Relaxed structures from a DFT study of Ga on Ta's site at the 1/2⟨111⟩ screw dislocation in Ta (Im-3m)

They can include metastable forms and reference structures, such as a clean host or a free molecule. Learned potentials proposed many of the starting structures, and made any amorphous part.

The defect in the dipole's cell (GaTa404), relaxed in PBEsol with the first 222 atoms held:
405
Lattice="20.1175 -20.9409 1.3583 20.1175 20.9409 -1.3583 0 0 8.5265" pbc="T T T"
Ta 11.43 10.471 -0.601
Ta 15.443 8.143 -0.408
Ta 23.479 8.151 -0.363
Ta 23.48 12.792 -0.355
Ta 19.458 5.823 -0.274
Ta 19.456 10.471 -0.34
Ta 19.476 1.164 -0.065
Ta 6.075 5.815 -0.018
Ta 15.485 -1.178 0.117
Ta 10.098 3.543 0.249
Ta 4.705 -1.177 0.336
Ta 10.095 8.146 0.263
Ta 11.452 -3.509 0.509
Ta 14.115 5.815 0.529
Ta 14.104 10.471 0.475
Ta 26.17 12.791 0.496
Ta 11.443 -8.153 0.598
Ta 18.118 8.146 0.607
Ta 22.138 10.472 0.596
Ta 8.746 1.156 0.714
Ta 4.737 3.485 0.741
Ta 22.137 5.828 0.661
Ta 22.138 15.115 0.682
Ta 18.129 3.491 0.756
Ta 7.401 -5.836 0.891
Ta 14.124 1.143 0.868
Ta 18.154 -1.172 1.024
Ta 22.176 -3.49 1.143
Ta 8.749 5.826 1.104
Ta 18.168 -5.827 1.238
Ta 3.366 -3.504 1.169
Ta 7.351 -1.213 1.179
Ta 22.187 -12.796 1.279
Ta 22.187 -8.145 1.292
Ta 14.141 -3.52 1.258
Ta 26.201 -10.47 1.424
Ta 14.135 -8.151 1.41
Ta 12.771 8.145 1.365
Ta 12.771 3.489 1.484
Ta 16.779 10.472 1.513
Ta 24.824 10.471 1.48
Ta 10.095 -5.832 1.634
Ta 10.096 -1.192 1.639
Ta 16.785 5.818 1.579
Ta 20.797 8.15 1.568
Ta 20.796 12.794 1.581
Ta 24.825 15.109 1.56
Ta 20.803 3.499 1.711
Ta 16.803 1.158 1.829
Ta 7.421 3.49 1.853
Ta 6.049 -3.521 2.023
Ta 20.829 -1.164 1.964
Ta 16.823 -3.507 2.117
Ta 12.84 -1.213 2.105
Ta 20.849 -10.471 2.239
Ta 20.847 -5.822 2.173
Ta 11.442 5.825 2.249
Ta 11.43 10.471 2.241
Ta 24.862 -12.799 2.291
Ta 16.826 -8.151 2.261
Ta 24.862 -8.143 2.306
Ta 12.789 -5.837 2.379
Ta 6.066 1.143 2.444
Ta 15.443 8.143 2.435
Ta 28.875 -10.47 2.5
Ta 23.479 8.151 2.48
Ta 19.456 10.471 2.502
Ta 23.48 12.792 2.488
Ta 11.444 1.152 2.59
Ta 15.453 3.483 2.594
Ta 19.458 5.823 2.568
Ta 8.746 -8.153 2.663
Ta 8.739 -3.509 2.764
Ta 19.476 1.164 2.777
Ta 6.075 5.815 2.825
Ta 19.502 -3.498 3.03
Ta 15.485 -1.178 2.959
Ta 23.519 -15.124 3.134
Ta 10.098 3.543 3.091
Ta 10.095 8.146 3.105
Ta 23.526 -10.471 3.228
Ta 19.508 -8.149 3.173
Ta 15.482 -5.833 3.197
Ta 23.52 -5.817 3.162
Ta 4.705 -1.177 3.178
Ta 14.104 10.471 3.317
Ta 26.17 12.791 3.339
Ta 27.534 -12.796 3.361
Ta 11.443 -8.153 3.44
Ta 11.452 -3.509 3.352
Ta 14.115 5.815 3.371
Ta 18.118 8.146 3.449
Ta 22.138 10.472 3.438
Ta 22.137 5.828 3.503
Ta 22.138 15.115 3.524
Ta 8.746 1.156 3.556
Ta 4.737 3.485 3.583
Ta 18.129 3.491 3.598
Ta 7.401 -5.836 3.733
Ta 14.124 1.143 3.71
Ta 18.154 -1.172 3.866
Ta 8.749 5.826 3.946
Ta 3.366 -3.504 4.011
Ta 22.176 -3.49 3.985
Ta 7.351 -1.213 4.021
Ta 22.187 -12.796 4.121
Ta 22.187 -8.145 4.134
Ta 18.168 -5.827 4.08
Ta 14.141 -3.52 4.1
Ta 12.771 8.145 4.207
Ta 26.201 -10.47 4.266
Ta 14.135 -8.151 4.252
Ta 12.771 3.489 4.326
Ta 24.824 10.471 4.322
Ta 16.785 5.818 4.422
Ta 20.797 8.15 4.41
Ta 16.779 10.472 4.355
Ta 20.796 12.794 4.423
Ta 24.825 15.109 4.402
Ta 10.095 -5.832 4.476
Ta 10.096 -1.192 4.481
Ta 20.803 3.499 4.553
Ta 16.803 1.158 4.671
Ta 7.421 3.49 4.695
Ta 20.829 -1.164 4.806
Ta 6.049 -3.521 4.865
Ta 12.84 -1.213 4.947
Ta 20.846 -5.822 5.015
Ta 16.823 -3.507 4.959
Ta 24.862 -12.799 5.134
Ta 20.849 -10.471 5.081
Ta 16.826 -8.151 5.103
Ta 24.862 -8.143 5.149
Ta 11.441 5.825 5.091
Ta 11.43 10.471 5.083
Ta 12.789 -5.837 5.221
Ta 28.875 -10.47 5.342
Ta 6.066 1.143 5.286
Ta 15.443 8.143 5.277
Ta 23.479 8.151 5.322
Ta 19.456 10.471 5.344
Ta 23.48 12.792 5.33
Ta 11.444 1.152 5.432
Ta 15.453 3.483 5.436
Ta 19.458 5.823 5.41
Ta 8.746 -8.153 5.505
Ta 8.739 -3.509 5.606
Ta 19.476 1.164 5.619
Ta 6.075 5.815 5.667
Ta 15.485 -1.178 5.801
Ta 19.502 -3.498 5.872
Ta 10.098 3.543 5.934
Ta 10.094 8.146 5.947
Ta 23.519 -15.124 5.976
Ta 19.508 -8.149 6.015
Ta 15.482 -5.833 6.039
Ta 23.52 -5.817 6.004
Ta 4.705 -1.177 6.02
Ta 23.526 -10.471 6.07
Ta 27.534 -12.796 6.204
Ta 11.452 -3.509 6.194
Ta 14.115 5.815 6.213
Ta 14.104 10.471 6.159
Ta 26.17 12.791 6.181
Ta 11.443 -8.153 6.282
Ta 22.137 5.828 6.345
Ta 18.118 8.146 6.291
Ta 22.138 10.472 6.28
Ta 8.746 1.156 6.398
Ta 4.736 3.485 6.425
Ta 18.129 3.491 6.441
Ta 22.138 15.115 6.365
Ta 7.401 -5.836 6.575
Ta 14.124 1.143 6.553
Ta 18.154 -1.172 6.708
Ta 22.176 -3.49 6.827
Ta 8.749 5.826 6.788
Ta 18.168 -5.827 6.922
Ta 3.366 -3.504 6.854
Ta 14.141 -3.52 6.942
Ta 7.351 -1.213 6.863
Ta 22.187 -12.796 6.963
Ta 22.187 -8.145 6.976
Ta 12.771 8.145 7.049
Ta 26.201 -10.47 7.108
Ta 14.135 -8.151 7.094
Ta 12.771 3.489 7.168
Ta 16.779 10.472 7.197
Ta 24.824 10.471 7.163
Ta 24.825 15.109 7.244
Ta 10.095 -5.832 7.318
Ta 10.096 -1.192 7.323
Ta 16.785 5.818 7.263
Ta 20.797 8.15 7.252
Ta 20.796 12.794 7.264
Ta 20.803 3.499 7.395
Ta 16.803 1.158 7.513
Ta 7.421 3.49 7.536
Ta 20.829 -1.164 7.649
Ta 6.049 -3.521 7.707
Ta 16.823 -3.507 7.802
Ta 12.839 -1.213 7.789
Ta 20.849 -10.471 7.924
Ta 16.826 -8.151 7.946
Ta 20.847 -5.822 7.858
Ta 11.442 5.825 7.933
Ta 24.862 -12.799 7.976
Ta 24.862 -8.143 7.991
Ta 12.789 -5.837 8.063
Ta 6.066 1.143 8.128
Ta 28.875 -10.47 8.185
Ta 8.746 -8.153 8.347
Ta 11.444 1.152 8.274
Ta 15.453 3.483 8.277
Ta 8.739 -3.509 8.448
Ta 19.502 -3.498 8.715
Ta 23.519 -15.124 8.819
Ta 23.52 -5.817 8.846
Ta 23.526 -10.471 8.913
Ta 19.508 -8.149 8.858
Ta 15.482 -5.833 8.882
Ta 27.534 -12.796 9.046
Ta 20.801 17.443 -1.099
Ta 27.519 10.468 -0.529
Ta 15.443 12.805 -0.398
Ta 19.456 15.124 -0.253
Ta 23.486 3.508 -0.214
Ta 34.314 3.564 -0.134
Ta 19.481 19.774 -0.014
Ta 30.233 5.798 0.291
Ta 27.544 -3.48 0.415
Ta 36.909 -1.135 0.394
Ta 30.265 1.211 0.384
Ta 27.535 -8.142 0.533
Ta 26.175 8.149 0.493
Ta 18.117 12.8 0.618
Ga 33.063 1.274 0.713
Ta 26.176 3.518 0.652
Ta 31.56 -5.813 0.784
Ta 18.115 17.463 0.785
Ta 22.153 1.173 0.876
Ta 26.194 -1.139 1.031
Ta 32.919 5.814 1.024
Ta 35.551 -3.447 1.133
Ta 31.604 -1.111 1.07
Ta 18.171 -15.11 1.217
Ta 18.168 -10.47 1.304
Ta 28.871 8.146 1.306
Ta 14.133 -12.785 1.407
Ta 26.195 -5.812 1.369
Ta 28.863 3.502 1.43
Ta 12.772 12.801 1.373
Ta 3.386 1.159 1.488
Ta 24.826 5.834 1.549
Ta 10.096 -10.475 1.632
Ta 30.214 -8.142 1.632
Ta 30.222 -3.517 1.644
Ta 35.668 1.204 1.574
Ta 16.783 15.132 1.598
Ta 20.8 17.443 1.744
Ta 24.822 1.179 1.789
Ta 20.832 -19.78 1.901
Ta 34.232 -5.8 1.903
Ta 31.565 3.457 2.043
Ta 16.839 -17.427 2.087
Ta 20.847 -15.119 2.147
Ta 24.855 -3.484 2.146
Ta 28.894 -1.143 2.14
Ta 31.56 8.141 2.088
Ta 34.22 -1.088 2.242
Ta 16.824 -12.788 2.26
Ta 2.035 -1.174 2.278
Ta 27.518 10.469 2.312
Ta 12.788 -10.473 2.434
Ta 27.524 5.834 2.372
Ta 15.443 12.803 2.444
Ta 28.872 -5.816 2.483
Ta 38.298 1.171 2.467
Ta 27.444 1.207 2.643
Ta 23.481 3.51 2.627
Ta 19.456 15.122 2.59
Ta 34.274 3.518 2.72
Ta 32.897 -3.469 2.846
Ta 19.471 19.772 2.829
Ta 23.503 -1.16 2.914
Ta 19.507 -17.44 2.993
Ta 30.212 5.824 3.136
Ta 15.479 -15.111 3.18
Ta 19.51 -12.793 3.162
Ta 36.892 -1.14 3.226
Ta 15.478 -10.469 3.264
Ta 27.54 -3.485 3.251
Ta 30.103 1.189 3.256
Ta 26.172 8.151 3.335
Ta 27.537 -8.142 3.374
Ta 32.897 1.211 3.507
Ta 26.162 3.525 3.496
Ta 18.118 12.798 3.461
Ta 31.56 -5.822 3.623
Ta 18.116 17.46 3.628
Ta 22.152 1.173 3.718
Ta 22.177 -17.45 3.944
Ta 31.53 -1.179 3.907
Ta 26.174 -1.147 3.875
Ta 32.904 5.809 3.862
Ta 35.563 -3.48 3.98
Ta 18.166 -15.114 4.059
Ta 18.166 -10.473 4.146
Ta 26.191 -5.817 4.209
Ta 28.866 8.15 4.151
Ta 12.771 12.795 4.215
Ta 14.131 -12.795 4.25
Ta 3.386 1.159 4.33
Ta 28.843 3.525 4.276
Ta 35.573 1.182 4.394
Ta 24.821 5.835 4.392
Ta 16.784 15.13 4.44
Ta 10.093 -10.473 4.474
Ta 30.213 -8.147 4.473
Ta 30.208 -3.542 4.48
Ta 24.816 1.182 4.635
Ta 20.797 17.444 4.585
Ta 20.83 -19.781 4.75
Ta 34.231 -5.812 4.745
Ta 16.82 -17.443 4.933
Ta 31.554 3.473 4.881
Ta 31.56 8.139 4.93
Ta 20.844 -15.12 4.99
Ta 24.851 -3.484 4.989
Ta 28.843 -1.162 4.993
Ta 16.82 -12.792 5.098
Ta 2.034 -1.174 5.121
Ta 34.203 -1.135 5.077
Ta 27.518 5.836 5.217
Ta 27.517 10.47 5.155
Ta 12.786 -10.477 5.277
Ta 28.865 -5.829 5.323
Ta 38.272 1.168 5.299
Ta 15.443 12.802 5.287
Ta 19.457 15.121 5.433
Ta 27.464 1.212 5.488
Ta 23.48 3.51 5.471
Ta 34.247 3.495 5.571
Ta 32.893 -3.504 5.688
Ta 19.471 19.777 5.669
Ta 19.497 -17.444 5.837
Ta 23.499 -1.157 5.757
Ta 15.478 -15.106 6.027
Ta 19.507 -12.793 6.004
Ta 30.21 5.825 5.97
Ta 15.479 -10.47 6.105
Ta 27.526 -3.493 6.096
Ta 36.895 -1.145 6.081
Ta 30.167 1.178 6.073
Ta 27.535 -8.144 6.217
Ta 26.174 8.15 6.179
Ta 26.169 3.522 6.339
Ta 18.117 12.8 6.303
Ta 32.92 1.165 6.444
Ta 31.558 -5.83 6.465
Ta 18.12 17.459 6.471
Ta 22.155 1.173 6.562
Ta 31.502 -1.244 6.725
Ta 26.186 -1.14 6.721
Ta 32.904 5.801 6.718
Ta 22.175 -17.452 6.785
Ta 35.563 -3.479 6.814
Ta 18.163 -15.118 6.9
Ta 18.167 -10.47 6.988
Ta 28.868 8.148 6.994
Ta 14.128 -12.793 7.091
Ta 26.19 -5.813 7.052
Ta 28.876 3.51 7.118
Ta 12.772 12.799 7.058
Ta 3.384 1.159 7.172
Ta 35.603 1.194 7.246
Ta 24.827 5.832 7.234
Ta 10.094 -10.474 7.317
Ta 30.213 -8.147 7.317
Ta 30.192 -3.559 7.324
Ta 16.782 15.136 7.285
Ta 24.832 1.182 7.475
Ta 20.827 -19.781 7.59
Ta 34.232 -5.807 7.591
Ta 31.602 3.462 7.714
Ta 16.814 -17.435 7.768
Ta 20.845 -15.12 7.831
Ta 24.853 -3.481 7.832
Ta 28.884 -1.128 7.846
Ta 31.561 8.134 7.773
Ta 16.822 -12.789 7.938
Ta 34.194 -1.12 7.913
Ta 2.035 -1.175 7.962
Ta 12.786 -10.475 8.118
Ta 38.267 1.172 8.144
Ta 27.53 5.831 8.06
Ta 28.865 -5.824 8.169
Ta 27.493 1.212 8.325
Ta 32.883 -3.477 8.533
Ta 23.506 -1.156 8.597
Ta 19.501 -17.443 8.678
Ta 19.51 -12.792 8.846
Ta 15.492 -15.085 8.857
Ta 15.479 -10.469 8.948
Ta 22.177 -17.45 9.627

The defect in the dipole's cell (GaTa404), relaxed in PBEsol with the first 222 atoms held:
405
Lattice="20.1175 -20.9409 1.3583 20.1175 20.9409 -1.3583 0 0 8.5265" pbc="T T T"
Ta 20.804 17.443 -1.094
Ta 27.516 10.471 -0.531
Ta 23.479 8.151 -0.363
Ta 23.48 12.792 -0.355
Ta 19.458 5.823 -0.274
Ta 19.456 10.471 -0.34
Ta 19.476 1.164 -0.065
Ta 19.476 19.778 -0.01
Ta 15.485 -1.178 0.117
Ta 10.098 3.543 0.249
Ta 4.705 -1.177 0.336
Ta 30.211 5.833 0.265
Ta 11.452 -3.509 0.509
Ta 26.17 8.152 0.489
Ta 26.17 12.791 0.496
Ta 11.443 -8.153 0.598
Ta 18.118 8.146 0.607
Ta 22.138 10.472 0.596
Ta 8.746 1.156 0.714
Ta 4.737 3.485 0.741
Ta 22.137 5.828 0.661
Ta 22.138 15.115 0.682
Ta 18.129 3.491 0.756
Ta 7.401 -5.836 0.891
Ta 14.124 1.143 0.868
Ta 18.154 -1.172 1.024
Ta 32.905 5.837 1.008
Ta 18.167 -15.114 1.217
Ta 3.366 -3.504 1.169
Ta 7.351 -1.213 1.179
Ta 18.167 -10.471 1.303
Ta 14.141 -3.52 1.258
Ta 28.863 8.154 1.301
Ta 14.135 -12.79 1.402
Ta 14.135 -8.151 1.41
Ta 3.385 1.16 1.489
Ta 12.771 3.489 1.484
Ta 24.823 5.833 1.543
Ta 24.824 10.471 1.48
Ta 10.094 -10.47 1.628
Ta 10.095 -5.832 1.634
Ta 10.096 -1.192 1.639
Ta 16.785 5.818 1.579
Ta 20.797 8.15 1.568
Ta 20.796 12.794 1.581
Ta 24.825 15.109 1.56
Ta 20.803 3.499 1.711
Ta 20.804 17.443 1.748
Ta 16.803 1.158 1.829
Ta 20.829 -19.777 1.908
Ta 7.421 3.49 1.853
Ta 6.049 -3.521 2.023
Ta 16.822 -17.436 2.087
Ta 20.845 -15.119 2.147
Ta 16.823 -3.507 2.117
Ta 12.84 -1.213 2.105
Ta 31.56 8.154 2.078
Ta 16.825 -12.791 2.253
Ta 16.826 -8.151 2.261
Ta 2.035 -1.172 2.281
Ta 27.516 10.471 2.311
Ta 12.789 -10.47 2.43
Ta 12.789 -5.837 2.379
Ta 6.066 1.143 2.444
Ta 27.517 5.838 2.362
Ta 38.271 1.172 2.46
Ta 23.479 8.151 2.48
Ta 19.456 10.471 2.502
Ta 23.48 12.792 2.488
Ta 11.444 1.152 2.59
Ta 15.453 3.483 2.594
Ta 19.458 5.823 2.568
Ta 8.746 -8.153 2.663
Ta 8.739 -3.509 2.764
Ta 19.476 1.164 2.777
Ta 19.476 19.778 2.833
Ta 19.501 -17.442 2.993
Ta 15.485 -1.178 2.959
Ta 10.098 3.543 3.091
Ta 30.211 5.833 3.107
Ta 15.48 -15.108 3.181
Ta 19.509 -12.793 3.16
Ta 15.482 -5.833 3.197
Ta 4.705 -1.177 3.178
Ta 15.481 -10.47 3.261
Ta 26.17 8.152 3.331
Ta 26.17 12.791 3.339
Ta 11.443 -8.153 3.44
Ta 11.452 -3.509 3.352
Ta 18.118 8.146 3.449
Ta 22.138 10.472 3.438
Ta 22.137 5.828 3.503
Ta 22.138 15.115 3.524
Ta 8.746 1.156 3.556
Ta 4.737 3.485 3.583
Ta 18.129 3.491 3.598
Ta 7.401 -5.836 3.733
Ta 14.124 1.143 3.71
Ta 32.905 5.837 3.85
Ta 22.175 -17.45 3.944
Ta 18.154 -1.172 3.866
Ta 3.366 -3.504 4.011
Ta 7.351 -1.213 4.021
Ta 18.167 -15.114 4.059
Ta 18.167 -10.471 4.145
Ta 14.141 -3.52 4.1
Ta 28.863 8.154 4.143
Ta 14.135 -12.79 4.245
Ta 14.135 -8.151 4.252
Ta 3.385 1.16 4.331
Ta 12.771 3.489 4.326
Ta 24.824 10.471 4.322
Ta 16.785 5.818 4.422
Ta 24.823 5.833 4.386
Ta 20.797 8.15 4.41
Ta 20.796 12.794 4.423
Ta 24.825 15.109 4.402
Ta 10.094 -10.47 4.47
Ta 10.095 -5.832 4.476
Ta 10.096 -1.192 4.481
Ta 20.803 3.499 4.553
Ta 20.804 17.443 4.59
Ta 16.803 1.158 4.671
Ta 7.421 3.49 4.695
Ta 20.829 -19.777 4.751
Ta 16.822 -17.436 4.93
Ta 6.049 -3.521 4.865
Ta 12.84 -1.213 4.947
Ta 31.56 8.154 4.92
Ta 20.845 -15.119 4.989
Ta 16.823 -3.507 4.959
Ta 16.824 -12.791 5.095
Ta 16.826 -8.151 5.103
Ta 2.035 -1.172 5.123
Ta 12.789 -5.837 5.221
Ta 27.517 5.837 5.204
Ta 27.516 10.471 5.153
Ta 12.789 -10.47 5.272
Ta 6.066 1.143 5.286
Ta 38.271 1.172 5.302
Ta 23.479 8.151 5.322
Ta 19.456 10.471 5.344
Ta 23.48 12.792 5.33
Ta 11.444 1.152 5.432
Ta 15.453 3.483 5.436
Ta 19.458 5.823 5.41
Ta 8.746 -8.153 5.505
Ta 8.739 -3.509 5.606
Ta 19.476 1.164 5.619
Ta 19.476 19.778 5.675
Ta 19.501 -17.442 5.835
Ta 15.485 -1.178 5.801
Ta 10.098 3.543 5.934
Ta 30.211 5.833 5.949
Ta 15.48 -15.108 6.023
Ta 19.509 -12.793 6.002
Ta 15.482 -5.833 6.039
Ta 4.705 -1.177 6.02
Ta 15.481 -10.47 6.103
Ta 11.452 -3.509 6.194
Ta 26.17 8.152 6.173
Ta 26.17 12.791 6.181
Ta 11.443 -8.153 6.282
Ta 22.137 5.828 6.345
Ta 18.118 8.146 6.291
Ta 22.138 10.472 6.28
Ta 8.746 1.156 6.398
Ta 4.736 3.485 6.425
Ta 18.129 3.491 6.441
Ta 22.138 15.115 6.365
Ta 7.401 -5.836 6.575
Ta 14.124 1.143 6.553
Ta 18.154 -1.172 6.708
Ta 32.905 5.837 6.692
Ta 22.175 -17.45 6.786
Ta 18.167 -15.114 6.901
Ta 3.366 -3.504 6.854
Ta 14.141 -3.52 6.942
Ta 7.351 -1.213 6.863
Ta 18.167 -10.471 6.987
Ta 28.863 8.154 6.985
Ta 14.135 -12.79 7.087
Ta 14.135 -8.151 7.094
Ta 3.385 1.16 7.173
Ta 12.771 3.489 7.168
Ta 24.823 5.833 7.227
Ta 24.824 10.471 7.163
Ta 24.825 15.109 7.244
Ta 10.094 -10.47 7.313
Ta 10.095 -5.832 7.318
Ta 10.096 -1.192 7.323
Ta 16.785 5.818 7.263
Ta 20.797 8.15 7.252
Ta 20.796 12.794 7.264
Ta 20.803 3.499 7.395
Ta 16.803 1.158 7.513
Ta 7.421 3.49 7.536
Ta 20.829 -19.777 7.593
Ta 6.049 -3.521 7.707
Ta 16.822 -17.436 7.772
Ta 20.845 -15.119 7.831
Ta 16.823 -3.507 7.802
Ta 12.839 -1.213 7.789
Ta 31.56 8.154 7.762
Ta 16.824 -12.791 7.938
Ta 16.826 -8.151 7.946
Ta 2.035 -1.172 7.965
Ta 27.517 5.838 8.046
Ta 12.789 -10.47 8.114
Ta 12.789 -5.837 8.063
Ta 6.066 1.143 8.128
Ta 38.271 1.173 8.144
Ta 8.746 -8.153 8.347
Ta 11.444 1.152 8.274
Ta 15.453 3.483 8.277
Ta 8.739 -3.509 8.448
Ta 19.501 -17.442 8.678
Ta 19.508 -12.793 8.845
Ta 15.48 -15.108 8.865
Ta 15.481 -10.47 8.946
Ta 15.482 -5.833 8.882
Ta 22.175 -17.45 9.629
Ta 11.429 10.476 -0.596
Ta 15.445 8.144 -0.404
Ta 15.44 12.8 -0.382
Ta 23.481 3.509 -0.22
Ta 19.458 15.121 -0.247
Ta 34.257 3.52 -0.124
Ta 6.074 5.814 -0.017
Ta 30.209 1.195 0.269
Ta 10.095 8.146 0.268
Ta 27.562 -3.499 0.374
Ta 36.919 -1.162 0.412
Ta 27.532 -8.18 0.55
Ta 14.114 5.817 0.53
Ta 14.104 10.472 0.486
Ta 26.164 3.522 0.637
Ta 18.118 12.798 0.623
Ta 32.957 1.211 0.724
Ta 31.554 -5.829 0.832
Ta 18.129 17.451 0.799
Ta 22.154 1.171 0.871
Ta 26.182 -1.141 1.018
Ta 22.191 -3.496 1.13
Ta 8.749 5.826 1.106
Ta 18.173 -5.827 1.236
Ta 35.564 -3.487 1.164
Ta 31.566 -1.16 1.182
Ta 22.187 -12.795 1.277
Ta 22.2 -8.139 1.284
Ta 26.236 -5.818 1.341
Ta 26.194 -10.484 1.428
Ta 28.853 3.512 1.389
Ta 12.773 8.144 1.37
Ta 12.762 12.803 1.395
Ta 16.777 10.474 1.519
Ta 35.602 1.176 1.563
Ta 16.781 15.125 1.612
Ta 30.213 -8.16 1.651
Ta 30.219 -3.525 1.672
Ta 24.824 1.175 1.776
Ta 34.235 -5.817 1.938
Ta 20.834 -1.167 1.957
Ta 31.566 3.508 1.977
Ta 24.878 -3.494 2.114
Ta 28.852 -1.152 2.13
Ta 20.853 -10.468 2.236
Ta 20.852 -5.821 2.166
Ta 24.862 -12.796 2.293
Ta 24.884 -8.134 2.29
Ta 34.237 -1.15 2.302
Ta 11.442 5.824 2.251
Ta 11.436 10.466 2.254
Ta 15.445 8.144 2.437
Ta 28.872 -10.466 2.505
Ta 28.878 -5.823 2.496
Ta 15.435 12.802 2.461
Ta 27.468 1.214 2.631
Ta 23.481 3.507 2.621
Ta 19.459 15.121 2.594
Ta 34.256 3.519 2.719
Ta 6.075 5.815 2.826
Ta 32.879 -3.502 2.908
Ta 23.505 -1.164 2.898
Ta 19.505 -3.499 3.026
Ta 23.519 -15.124 3.134
Ta 30.207 1.193 3.11
Ta 10.092 8.147 3.11
Ta 23.528 -10.464 3.222
Ta 19.512 -8.148 3.17
Ta 23.524 -5.816 3.15
Ta 27.542 -3.489 3.218
Ta 36.919 -1.162 3.255
Ta 14.106 10.476 3.328
Ta 27.537 -12.795 3.365
Ta 27.547 -8.137 3.383
Ta 14.116 5.815 3.373
Ta 26.164 3.523 3.478
Ta 18.116 12.798 3.466
Ta 32.956 1.21 3.566
Ta 18.127 17.451 3.642
Ta 31.54 -5.823 3.681
Ta 22.149 1.172 3.712
Ta 26.176 -1.138 3.857
Ta 8.749 5.826 3.948
Ta 22.186 -3.491 3.972
Ta 35.559 -3.486 4.008
Ta 31.556 -1.158 4.022
Ta 22.187 -12.794 4.12
Ta 22.198 -8.142 4.127
Ta 18.17 -5.827 4.079
Ta 26.206 -5.805 4.179
Ta 28.855 3.513 4.23
Ta 12.772 8.146 4.211
Ta 12.753 12.805 4.248
Ta 26.197 -10.473 4.264
Ta 35.601 1.176 4.406
Ta 16.777 10.473 4.36
Ta 30.202 -8.138 4.494
Ta 30.188 -3.544 4.514
Ta 16.779 15.126 4.456
Ta 24.818 1.182 4.613
Ta 34.227 -5.812 4.773
Ta 20.83 -1.165 4.799
Ta 31.569 3.508 4.82
Ta 20.853 -5.821 5.009
Ta 24.851 -3.485 4.961
Ta 28.857 -1.136 4.973
Ta 24.861 -12.798 5.133
Ta 20.852 -10.467 5.078
Ta 24.875 -8.13 5.144
Ta 34.234 -1.153 5.144
Ta 11.442 5.824 5.093
Ta 11.439 10.458 5.088
Ta 28.88 -10.464 5.35
Ta 15.444 8.143 5.281
Ta 15.434 12.803 5.303
Ta 28.844 -5.822 5.369
Ta 19.456 15.121 5.437
Ta 27.465 1.218 5.473
Ta 23.482 3.507 5.465
Ta 34.257 3.519 5.561
Ta 23.503 -1.157 5.74
Ta 6.075 5.815 5.668
Ta 32.858 -3.504 5.755
Ta 19.504 -3.499 5.869
Ta 23.52 -15.122 5.977
Ta 19.51 -8.147 6.013
Ta 23.522 -5.814 5.986
Ta 27.509 -3.441 6.042
Ta 30.205 1.197 5.952
Ta 10.093 8.143 5.954
Ta 23.53 -10.466 6.065
Ta 36.916 -1.163 6.097
Ta 27.534 -12.795 6.206
Ta 27.536 -8.159 6.224
Ta 14.115 5.814 6.214
Ta 14.108 10.472 6.17
Ta 26.164 3.523 6.321
Ta 18.116 12.798 6.308
Ta 32.953 1.208 6.408
Ta 31.514 -5.833 6.518
Ta 18.127 17.45 6.484
Ta 22.149 1.173 6.556
Ta 26.178 -1.133 6.705
Ta 22.185 -3.491 6.817
Ta 8.749 5.823 6.79
Ta 18.171 -5.827 6.921
Ta 35.555 -3.49 6.85
Ta 31.554 -1.157 6.862
Ta 22.186 -12.793 6.961
Ta 22.195 -8.142 6.969
Ta 26.22 -5.803 7.026
Ta 26.203 -10.463 7.114
Ta 28.853 3.514 7.073
Ta 12.773 8.145 7.058
Ta 12.762 12.795 7.083
Ta 35.6 1.175 7.248
Ta 16.779 10.472 7.202
Ta 30.216 -8.184 7.329
Ta 30.181 -3.55 7.346
Ta 16.778 15.125 7.294
Ta 24.819 1.179 7.457
Ta 34.202 -5.816 7.62
Ta 20.831 -1.166 7.642
Ta 31.567 3.508 7.662
Ta 24.875 -3.485 7.803
Ta 28.862 -1.141 7.818
Ta 20.851 -10.468 7.92
Ta 20.858 -5.821 7.854
Ta 11.441 5.824 7.935
Ta 24.862 -12.797 7.972
Ta 24.879 -8.138 7.982
Ta 34.236 -1.152 7.984
Ta 28.875 -10.479 8.191
Ga 28.886 -5.9 8.21
Ta 27.468 1.214 8.317
Ta 32.866 -3.498 8.592
Ta 23.507 -1.164 8.584
Ta 19.507 -3.5 8.711
Ta 23.519 -15.124 8.819
Ta 23.555 -5.815 8.827
Ta 23.526 -10.467 8.907
Ta 19.513 -8.148 8.854
Ta 27.536 -12.8 9.047
